First-principles data

[HSE06 + Boltzmann transport with a constant mean free path] L10 PtZn (P4/mmm), r2SCAN structure (remark: the same calculation in r2SCAN missed its lab check): ordinary weak-field Hall coefficient at 295 K (negative if electron-like) (field along a) = -0.163 ×10⁻¹⁰ m³/C, ordinary weak-field Hall coefficient at 295 K (negative if electron-like) (field along c) = 4.17 ×10⁻¹⁰ m³/C, ordinary weak-field Hall coefficient at 295 K (negative if electron-like) (averaged over directions) = 1.28 ×10⁻¹⁰ m³/C
[DD-r²SCAN] zinc-blende Si0.5Ge0.5, silicon–germanium divacancy, ordered alloy, ground-state structure in each charge state (remark: the spin is unsure; not checked against measurements): lowest principal value of the elastic dipole (positive if it expands the crystal) (charge -3, Fermi level at the valence band top) = -26.2 eV, middle principal value of the elastic dipole (positive if it expands the crystal) (charge -3, Fermi level at the valence band top) = -14.5 eV, highest principal value of the elastic dipole (positive if it expands the crystal) (charge -3, Fermi level at the valence band top) = -12.9 eV
[ωB97X-D3(BJ)] gaseous SeCl(OiPr), name: chloro(isopropoxo)selenium: zero-point energy = 2.732 eV
[r²SCAN on r²SCAN+rVV10 geometries] amorphous-phase MgSiO3, reaction Si-O + HF → Si-F + H-O of one molecule with one Si-O bond, at one 1.64 Å bond chosen for a low-energy saddle point, where the Si under attack has 4 O neighbours and the leaving O has 1 Si and 2 Mg, its other bonds lying at 125° and 141° to this one (remark: the same calculation in r2SCAN+rVV10 missed its lab check on reaction energies; a learned potential made the glass; other bonds change too; the search is unsure in glasses with a metal; the molecule splits at another bond first): reaction energy (from the free gas and the empty glass, negative if favourable) = -0.94 eV
[LDA on r²SCAN+rVV10 geometries] C-for-N substitution at the (10-10) 180° domain wall of wurtzite-structure AlN, zigzag IDB*, -2% biaxial strain perpendicular to c, q = -1, 92 Å² of wall per defect, moving wall constrained to stay flat (remark: not checked against measurements; uncorrected for its images' field, which can attract the wall): barrier for the wall to step through the defect (easier direction) = 3.472 eV, barrier for the wall to step through the defect (harder direction) = 3.627 eV, highest overall climb for the wall to pass the defect (easier direction) = 3.770 eV, highest overall climb for the wall to pass the defect (harder direction) = 3.790 eV
[rev-vdW-DF2//r²SCAN+rVV10] bulk MgCl2 crystal (R-3m), etch reaction MgCl2(s) + N2H4(g) → MgCl2(N2H4)(g) (remark: only r2SCAN+rVV10 has a lab check's verdict): overall reaction energy per atom removed = 1.14 eV
[r²SCAN+rVV10] individual Cu ad-atom on Cu(111) whose topmost layer has one in four atoms replaced by Sn (remark: the added element's arrangement is assumed): distance to the nearest Cu atom (at its lowest site) = 2.36 Å, height above the clean surface's outermost atom (at its lowest site) = 1.09 Å, Bader charge (at its lowest site) = 0.05 e, magnitude of its Hirshfeld spin moment (at its lowest site) = 0.00 μB
[r2SCAN] ZrO2 (polar orthorhombic, No. 29) doped with La on 12.5% of cation sites and F on 6.25% of anion sites, stress-free, Zr28La4O60F4 SQS supercell, one configuration (remark: not checked against measurements): lattice constant a = 5.363 Å, lattice constant b = 5.151 Å, lattice constant c = 5.205 Å
[rev-vdW-DF2] H2O adsorbed on Ru(0001) with an O precoverage of 3.9 nm⁻², supercell area of 1.02 nm²: shortest bond from adsorbate O to surface Ru = 2.25 Å, O-H bond length within the adsorbate = 0.98 Å
[RPBE ΔSCF on r²SCAN+rVV10 geometries] Mo(110), with half a layer of O in threefold hollows (2×1), surface Mo atom (bonded to O and 10 Mo, and to Cl of the adsorbate; 1.1 Å below the adsorbate-free surface's top heavy atom; one of 2 alike) beside reacted SiCl4 (split into Cl3Si (on O) and Cl (on Mo)), coverage 0.89 per nm² (remark: its lab check passed, but had no case like this; other products may be lower): core-level Mo 3d5/2 binding energy (from the Fermi level, calibrated to one measured line) = 228.06 eV, core-level Mo 3d5/2 binding-energy shift (relative to the substrate's own line) = 0.16 eV
[PBEsol ΔSCF on r²SCAN geometries] alpha-Al2O3 (R-3c), interstitial H next to interstitial H, charge 0, atom: Al with 6 O at 1.90 to 1.96 Å, 2.0 Å from the defect (remark: such values missed their lab check, which had only other elements): core-level Al 2p binding-energy shift (relative to the perfect crystal) = 0.22 eV
[transition-state theory on HSE06-D3(BJ)//r²SCAN+rVV10] amorphous HfO2 with 6.7 OH/nm², reaction O-H* + Hf(OtBu)4 → O-Hf(OtBu)3* + tBuOH (Hf(OtBu)4 = tetrakis(tert-butoxo)hafnium), lateral cell area 2.39 nm², under 10 Pa of gas (remark: r2SCAN+rVV10 missed its lab check on sticking probabilities; includes a surface proton's move; one patch of a glass that a learned potential made): log10 of the reverse rate constant in s⁻¹ (250 °C) = 11.1
[RPBE//rev-vdW-DF2] the reaction TaBr2* + H* → TaBr* + HBr* on N-terminated ε-TaN(10-11) (remark: only an estimate, as no saddle converged): activation barrier from the separately adsorbed reactants = 2.97 eV
[PBEsol on r²SCAN geometries] Mg_i in CDO (SiCOH), CH3/Si = 2/3, E_F at midgap (remark: not checked against measurements; the glass is a bond-switching model): most stable charge state = 2 e
[a collision-limit estimate on PBE0-D3(BJ)] the gas-phase reaction SnF4(C2H4) → SnF4 + C2H4 (remark: not checked against measurements; a ligand is only loosely held; at the collision or kT/h limit): log10 of an upper bound on the high-pressure rate constant in s⁻¹ (300 °C) = 13.1
[B2GP-PLYP-D3(BJ)//ωB97X-D3(BJ)] SiCl3 + rearranged OCH2CF3⁺ + 2e⁻ channel in the electron ionization of gas-phase SiCl3(OCH2CF3) (remark: not checked against measurements): thermochemical threshold energy at 0 K = 12.82 eV
[r2SCAN] amorphous 4:1:1 indium-gallium-zinc oxide, O atom (bonded to 2 In and 2 Zn; to 2 In, 1 Ga and 1 Zn without the defect; 3.09 Å from the defect) at interstitial H (charge -1; as H on metal; nearest metals In at 1.8 Å, In at 2.5 Å, In at 2.9 Å, Zn at 3.3 Å and Zn at 3.5 Å) (remark: not checked against measurements; a learned potential made the glass; usually not the lowest form at this charge; includes a lasting rearrangement of the glass; without the cell's charged background, about 0.2 eV higher per unit of positive charge; with the core hole its sign may differ): initial-state O 1s binding-energy shift (relative to its element's mean in the defect-free film) = -0.45 eV, initial-state O 1s binding-energy shift (relative to the same atom without the defect) = -0.39 eV
[transition-state theory on PBE0-D3(BJ) with Lindemann falloff] gas-phase reaction SiH3N(CH3)2 → SiHN(CH3)2 + H2 (remark: the same calculation in ωB97M-V missed its lab check on main-group rates): log10 of the rate constant in s⁻¹ (300 °C, in 100 Pa of N2) = -8.7
[r2SCAN] ZrO2 (P42/nmc), tetragonal structure, in shear on (010) along [100], other stresses relaxed (remark: not checked against measurements; in r2SCAN an instability sets in before the peak): engineering shear strain at the peak stress = 19.5 %
[scalar-relativistic r²SCAN] isolated neutral K–Br diatomic system, for the lowest-energy unrestricted determinant found: net number of unpaired spins (1.1 Å apart) = 2, net number of unpaired spins (1.2 Å apart) = 0.00, net number of unpaired spins (1.3 Å apart) = 0.00, net number of unpaired spins (1.4 Å apart) = 2, net number of unpaired spins (1.6 Å apart) = 0.00, net number of unpaired spins (1.8 Å apart) = 0.00
[r2SCAN] amorphous In-Ga oxide (In:Ga = 1:5), Ga atom (neighbours O at 1.81, 1.82 and 1.87 Å; nearest metal Ga at 2.74 Å; 1.84 Å from the defect) at an O vacancy (charge +1; the missing O was bonded to 3 Ga; nearest metals Ga at 1.8 Å, Ga at 2.2 Å, Ga at 2.4 Å, Ga at 3.4 Å and Ga at 3.5 Å) (remark: a learned potential made the glass; this form is never the stable one in HSE06): net s spin on the atom (in its PAW sphere) = 0.037 electrons, net p spin on the atom (in its PAW sphere) = 0.069 electrons, net d spin on the atom (in its PAW sphere) = 0.020 electrons
[transition-state theory on rev-vdW-DF2 on r²SCAN+rVV10 geometries] organosilicate glass (SiCOH) with CH2 as a quarter of its bridges (modelled as Si32C16O48H32), one Ar atom (remark: not checked against measurements; the glass is a bond-switching model; uncertain by an order of magnitude or more; a real film may be far more permeable): log10 of the permeability in mol/(m s Pa) (dilute gas, 200 °C, median over 5 cells) = -22.4, log10 of the permeability in mol/(m s Pa) (dilute gas, 400 °C, median over 5 cells) = -19.8
[harmonic transition-state theory on RPBE//rev-vdW-DF2] reaction Co(Cp)* + H* → Co* + CpH* on Co(0001) (remark: only an estimate, as no saddle converged): log10 of the forward rate constant in s⁻¹ (200 °C, per site at unit coverages) = -9.2, log10 of the forward rate constant in s⁻¹ (300 °C, per site at unit coverages) = -5.5, log10 of the forward rate constant in s⁻¹ (400 °C, per site at unit coverages) = -2.9, log10 of the backward rate constant in s⁻¹ (300 °C, per site at unit coverages) = 6.1
[ωB97X-D3(BJ)] Sn(CH3)4 + SiH4 → Sn(SiH3)(CH3)3 + CH4 silylation transition state in the gas phase, singlet PES: magnitude of the imaginary frequency = 1426 cm-1, Sn-H distance (additional bond between the two reactants) = 2.01 Å, Sn-H Mayer bond order (additional bond between the two reactants) = 0.20, total Hirshfeld charge on the first reactant's atoms = 0.30 e